{"compound": "InMg3Ca4", "space_group": "#166", "method": "phonons alone in r2SCAN, at 300 K", "mean free path of electrons at 300 K in r2SCAN, with any correction for spin-orbit coupling [nm]": 8.1, "phonon-limited resistivity at 300 K in r2SCAN, with any correction for spin-orbit coupling [μΩ cm]": 18.58}
{"compound": "211 MAX phase AlHf2C", "method": "the Boltzmann equation for a metal (on r2SCAN's electron-phonon coupling, with PBEsol's spin-orbit correction)", "mean free path of electrons at 300 K in r2SCAN, with any correction for spin-orbit coupling [nm]": 11.0, "phonon-limited resistivity at 300 K [μΩ cm]": 16.47, "resistivity at 300 K of a square wire 8 nm wide in r2SCAN, with any correction for spin-orbit coupling [μΩ cm]": 22.1, "Drude lifetime of the electrons at 300 K in r2SCAN, with any correction for spin-orbit coupling [fs]": 16.7, "ratio of the highest to the lowest resistivity by direction in r2SCAN, with any correction for spin-orbit coupling": 4.37, "phonon-limited resistivity at 300 K along the best direction in r2SCAN, with any correction for spin-orbit coupling [μΩ cm]": 12.24}
{"compound": "OsRu2V5", "space_group": "#139", "method": "the Boltzmann equation for a metal (on r2SCAN's electron-phonon coupling, with PBEsol's spin-orbit correction)", "mean free path of electrons at 300 K in r2SCAN, with any correction for spin-orbit coupling [nm]": 4.5, "phonon-limited resistivity at 300 K in r2SCAN, with any correction for spin-orbit coupling [μΩ cm]": 38.12, "resistivity at 300 K of a square wire 8 nm wide in r2SCAN, with any correction for spin-orbit coupling [μΩ cm]": 47.5, "Drude lifetime of the electrons at 300 K [fs]": 10.2, "ratio of the highest to the lowest resistivity by direction in r2SCAN, with any correction for spin-orbit coupling": 1.62, "phonon-limited resistivity at 300 K along the best direction in r2SCAN, with any correction for spin-orbit coupling [μΩ cm]": 33.25}
{"compound": "Zr5C4O", "space_group": "#166", "method": "phonons alone in r2SCAN, at 300 K", "mean free path of electrons at 300 K in r2SCAN, with any correction for spin-orbit coupling [nm]": 2.6, "phonon-limited resistivity at 300 K in r2SCAN, with any correction for spin-orbit coupling [μΩ cm]": 64.42}
{"compound": "ZrSc2N3", "space_group": "#71", "method": "phonons alone in r2SCAN, at 300 K", "mean free path of electrons at 300 K in r2SCAN, with any correction for spin-orbit coupling [nm]": 12.9, "phonon-limited resistivity at 300 K in r2SCAN, with any correction for spin-orbit coupling [μΩ cm]": 11.18}
{"compound": "Ti2Hf2C3", "space_group": "#12", "method": "the Boltzmann equation for a metal (on r2SCAN's electron-phonon coupling, with PBEsol's spin-orbit correction)", "mean free path of electrons at 300 K in r2SCAN, with any correction for spin-orbit coupling [nm]": 8.7, "phonon-limited resistivity at 300 K in r2SCAN, with any correction for spin-orbit coupling [μΩ cm]": 20.83, "resistivity at 300 K of a square wire 8 nm wide in r2SCAN, with any correction for spin-orbit coupling [μΩ cm]": 24.3, "Drude lifetime of the electrons at 300 K in r2SCAN, with any correction for spin-orbit coupling [fs]": 18.4, "ratio of the highest to the lowest resistivity by direction in r2SCAN, with any correction for spin-orbit coupling": 3.32, "phonon-limited resistivity at 300 K along the best direction in r2SCAN, with any correction for spin-orbit coupling [μΩ cm]": 13.70}
{"compound": "CrB-type VB", "expt.": "resistivity = 35 μΩ cm (CrB type)", "method": "phonons alone in r2SCAN, at 300 K", "mean free path of electrons at 300 K in r2SCAN, with any correction for spin-orbit coupling [nm]": 14.6, "phonon-limited resistivity at 300 K [μΩ cm]": 10.06}
{"compound": "InCoHf2", "space_group": "#12", "method": "the Boltzmann equation for a metal (on r2SCAN's electron-phonon coupling, with PBEsol's spin-orbit correction)", "mean free path of electrons at 300 K in r2SCAN, with any correction for spin-orbit coupling [nm]": 2.2, "phonon-limited resistivity at 300 K in r2SCAN, with any correction for spin-orbit coupling [μΩ cm]": 79.50, "resistivity at 300 K of a square wire 8 nm wide in r2SCAN, with any correction for spin-orbit coupling [μΩ cm]": 46.5, "Drude lifetime of the electrons at 300 K in r2SCAN, with any correction for spin-orbit coupling [fs]": 5.2, "ratio of the highest to the lowest resistivity by direction": 5.71, "phonon-limited resistivity at 300 K along the best direction [μΩ cm]": 41.55}
{"compound": "AuPd2Zr2", "space_group": "#63", "method": "the Boltzmann equation for a metal (on r2SCAN's electron-phonon coupling, with PBEsol's spin-orbit correction)", "mean free path of electrons at 300 K in r2SCAN, with any correction for spin-orbit coupling [nm]": 5.9, "phonon-limited resistivity at 300 K in r2SCAN, with any correction for spin-orbit coupling [μΩ cm]": 37.83, "resistivity at 300 K of a square wire 8 nm wide in r2SCAN, with any correction for spin-orbit coupling [μΩ cm]": 59.7, "Drude lifetime of the electrons at 300 K [fs]": 11.9, "ratio of the highest to the lowest resistivity by direction in r2SCAN, with any correction for spin-orbit coupling": 1.08, "phonon-limited resistivity at 300 K along the best direction in r2SCAN, with any correction for spin-orbit coupling [μΩ cm]": 36.23}
{"compound": "In3Te2", "space_group": "R-3m", "method": "the Boltzmann equation for a metal (on r2SCAN's electron-phonon coupling, with PBEsol's spin-orbit correction)", "mean free path of electrons at 300 K in r2SCAN, with any correction for spin-orbit coupling [nm]": 7.4, "phonon-limited resistivity at 300 K in r2SCAN, with any correction for spin-orbit coupling [μΩ cm]": 33.50, "resistivity at 300 K of a square wire 8 nm wide in r2SCAN, with any correction for spin-orbit coupling [μΩ cm]": 48.7, "Drude lifetime of the electrons at 300 K in r2SCAN, with any correction for spin-orbit coupling [fs]": 7.9, "ratio of the highest to the lowest resistivity by direction in r2SCAN, with any correction for spin-orbit coupling": 1.90, "phonon-limited resistivity at 300 K along the best direction in r2SCAN, with any correction for spin-orbit coupling [μΩ cm]": 28.22}
{"compound": "Ti2Nb3B6", "space_group": "Cmmm", "method": "phonons alone in r2SCAN, at 300 K", "mean free path of electrons at 300 K in r2SCAN, with any correction for spin-orbit coupling [nm]": 18.7, "phonon-limited resistivity at 300 K [μΩ cm]": 11.89}
{"compound": "Y3GePo2", "space_group": "#164", "method": "the Boltzmann equation for a metal (on r2SCAN's electron-phonon coupling, with PBEsol's spin-orbit correction)", "mean free path of electrons at 300 K in r2SCAN, with any correction for spin-orbit coupling [nm]": 6.4, "phonon-limited resistivity at 300 K in r2SCAN, with any correction for spin-orbit coupling [μΩ cm]": 40.33, "resistivity at 300 K of a square wire 8 nm wide in r2SCAN, with any correction for spin-orbit coupling [μΩ cm]": 73.9, "Drude lifetime of the electrons at 300 K in r2SCAN, with any correction for spin-orbit coupling [fs]": 9.8, "ratio of the highest to the lowest resistivity by direction in r2SCAN, with any correction for spin-orbit coupling": 1.02, "phonon-limited resistivity at 300 K along the best direction in r2SCAN, with any correction for spin-orbit coupling [μΩ cm]": 39.71}
{"compound": "Sn3Te", "space_group": "#123", "method": "the Boltzmann equation for a metal (on r2SCAN's electron-phonon coupling, with PBEsol's spin-orbit correction)", "mean free path of electrons at 300 K in r2SCAN, with any correction for spin-orbit coupling [nm]": 7.2, "phonon-limited resistivity at 300 K [μΩ cm]": 23.43, "resistivity at 300 K of a square wire 8 nm wide in r2SCAN, with any correction for spin-orbit coupling [μΩ cm]": 25.8, "Drude lifetime of the electrons at 300 K in r2SCAN, with any correction for spin-orbit coupling [fs]": 5.2, "ratio of the highest to the lowest resistivity by direction in r2SCAN, with any correction for spin-orbit coupling": 1.24, "phonon-limited resistivity at 300 K along the best direction in r2SCAN, with any correction for spin-orbit coupling [μΩ cm]": 20.45}
{"compound": "CuNbSi2", "space_group": "#129", "method": "phonons alone in r2SCAN, at 300 K", "mean free path of electrons at 300 K in r2SCAN, with any correction for spin-orbit coupling [nm]": 19.3, "phonon-limited resistivity at 300 K [μΩ cm]": 26.40}
{"compound": "Al2Ag3K", "space_group": "#63", "method": "phonons alone in r2SCAN, at 300 K", "mean free path of electrons at 300 K in r2SCAN, with any correction for spin-orbit coupling [nm]": 12.9, "phonon-limited resistivity at 300 K in r2SCAN, with any correction for spin-orbit coupling [μΩ cm]": 29.74}
{"compound": "ordered Ta0.5Nb0.5C", "space_group": "#166", "method": "the Boltzmann equation for a metal (on r2SCAN's electron-phonon coupling, with PBEsol's spin-orbit correction)", "mean free path of electrons at 300 K in r2SCAN, with any correction for spin-orbit coupling [nm]": 3.6, "phonon-limited resistivity at 300 K in r2SCAN, with any correction for spin-orbit coupling [μΩ cm]": 23.18, "resistivity at 300 K of a square wire 8 nm wide in r2SCAN, with any correction for spin-orbit coupling [μΩ cm]": 31.6, "Drude lifetime of the electrons at 300 K in r2SCAN, with any correction for spin-orbit coupling [fs]": 4.0, "ratio of the highest to the lowest resistivity by direction in r2SCAN, with any correction for spin-orbit coupling": 1.14, "phonon-limited resistivity at 300 K along the best direction in r2SCAN, with any correction for spin-orbit coupling [μΩ cm]": 22.24}
{"compound": "InY2Se", "space_group": "#63", "method": "phonons alone in r2SCAN, at 300 K", "mean free path of electrons at 300 K in r2SCAN, with any correction for spin-orbit coupling [nm]": 6.0, "phonon-limited resistivity at 300 K [μΩ cm]": 46.53}
{"compound": "CaNbO3", "space_group": "Pnma", "method": "phonons alone in r2SCAN, at 300 K", "mean free path of electrons at 300 K in r2SCAN, with any correction for spin-orbit coupling [nm]": 6.4, "phonon-limited resistivity at 300 K [μΩ cm]": 23.85}
{"compound": "Sc2SbS", "space_group": "#62", "method": "the Boltzmann equation for a metal (on r2SCAN's electron-phonon coupling, with PBEsol's spin-orbit correction)", "mean free path of electrons at 300 K in r2SCAN, with any correction for spin-orbit coupling [nm]": 8.4, "phonon-limited resistivity at 300 K in r2SCAN, with any correction for spin-orbit coupling [μΩ cm]": 43.84, "resistivity at 300 K of a square wire 8 nm wide in r2SCAN, with any correction for spin-orbit coupling [μΩ cm]": 65.4, "Drude lifetime of the electrons at 300 K [fs]": 22.3, "ratio of the highest to the lowest resistivity by direction in r2SCAN, with any correction for spin-orbit coupling": 2.80, "phonon-limited resistivity at 300 K along the best direction in r2SCAN, with any correction for spin-orbit coupling [μΩ cm]": 33.55}
{"compound": "Sn2CuNa", "space_group": "#63", "method": "the Boltzmann equation for a metal (on r2SCAN's electron-phonon coupling, with PBEsol's spin-orbit correction)", "mean free path of electrons at 300 K in r2SCAN, with any correction for spin-orbit coupling [nm]": 9.0, "phonon-limited resistivity at 300 K in r2SCAN, with any correction for spin-orbit coupling [μΩ cm]": 24.33, "resistivity at 300 K of a square wire 8 nm wide in r2SCAN, with any correction for spin-orbit coupling [μΩ cm]": 45.8, "Drude lifetime of the electrons at 300 K in r2SCAN, with any correction for spin-orbit coupling [fs]": 8.9, "ratio of the highest to the lowest resistivity by direction in r2SCAN, with any correction for spin-orbit coupling": 1.11, "phonon-limited resistivity at 300 K along the best direction in r2SCAN, with any correction for spin-orbit coupling [μΩ cm]": 22.97}
{"compound": "Mo7Zr", "space_group": "#229", "method": "phonons alone in r2SCAN, at 300 K", "mean free path of electrons at 300 K in r2SCAN, with any correction for spin-orbit coupling [nm]": 15.0, "phonon-limited resistivity at 300 K [μΩ cm]": 6.19}
{"compound": "RuV2C", "space_group": "#194", "method": "phonons alone in r2SCAN, at 300 K", "mean free path of electrons at 300 K in r2SCAN, with any correction for spin-orbit coupling [nm]": 2.7, "phonon-limited resistivity at 300 K [μΩ cm]": 34.90}
{"compound": "Al3PdTh", "space_group": "#107", "method": "the Boltzmann equation for a metal (on r2SCAN's electron-phonon coupling, with PBEsol's spin-orbit correction)", "mean free path of electrons at 300 K in r2SCAN, with any correction for spin-orbit coupling [nm]": 16.3, "phonon-limited resistivity at 300 K [μΩ cm]": 14.44, "resistivity at 300 K of a square wire 8 nm wide in r2SCAN, with any correction for spin-orbit coupling [μΩ cm]": 35.3, "Drude lifetime of the electrons at 300 K in r2SCAN, with any correction for spin-orbit coupling [fs]": 21.2, "ratio of the highest to the lowest resistivity by direction in r2SCAN, with any correction for spin-orbit coupling": 1.03, "phonon-limited resistivity at 300 K along the best direction in r2SCAN, with any correction for spin-orbit coupling [μΩ cm]": 14.28}
{"compound": "AgPtK", "space_group": "#74", "method": "the Boltzmann equation for a metal (on r2SCAN's electron-phonon coupling, with PBEsol's spin-orbit correction)", "mean free path of electrons at 300 K in r2SCAN, with any correction for spin-orbit coupling [nm]": 10.7, "phonon-limited resistivity at 300 K in r2SCAN, with any correction for spin-orbit coupling [μΩ cm]": 45.66, "resistivity at 300 K of a square wire 8 nm wide in r2SCAN, with any correction for spin-orbit coupling [μΩ cm]": 48.9, "Drude lifetime of the electrons at 300 K in r2SCAN, with any correction for spin-orbit coupling [fs]": 18.0, "ratio of the highest to the lowest resistivity by direction": 2.67, "phonon-limited resistivity at 300 K along the best direction [μΩ cm]": 30.35}